Simulation summary

PET-OMat-S (machine-learned potential) gives monoclinic SnV2Te4 (space group C2/m, #12) a lowest optical phonon frequency at Γ (imaginary shown as negative) of 48.84 cm-1.
PBEsol gives trigonal Sn2ZnSb2 (space group P3m1, #156) a lowest optical phonon frequency at Γ (imaginary shown as negative) of 50.91 cm-1.
PET-OMAD-S (machine-learned potential) predicts that tetragonal BAlPSb (space group P-4m2, #115) has a lowest optical phonon frequency at Γ (imaginary shown as negative) of 54.60 cm-1.
MACE-MPA-0 (machine-learned potential) gives PbCrF6 (space group R-3m) a lowest optical phonon frequency at Γ (imaginary shown as negative) of -76.96 cm-1.
PET-OMat-S+D3(BJ) (machine-learned potential) predicts that monoclinic C10H6Tl2F4N4 (space group C2/m, #12) (under an applied pressure of 4 GPa) has a lowest optical phonon frequency at Γ (imaginary shown as negative) of 32.04 cm-1.
PET-OMat-S (machine-learned potential) predicts that trigonal W2IrCo2Si4 (space group P3m1, #156) has a lowest optical phonon frequency at Γ (imaginary shown as negative) of 76.21 cm-1.
MACE-MPA-0 (machine-learned potential) gives Mg2AgAuS4 (space group Cmmm) a lowest optical phonon frequency at Γ (imaginary shown as negative) of 42.80 cm-1.
r2SCAN+D3(BJ) predicts that monoclinic C28H18N2O2 (space group P21/c, #14) (under an applied pressure of 4.5 GPa) has a lowest optical phonon frequency at Γ (imaginary shown as negative) of 22.99 cm-1.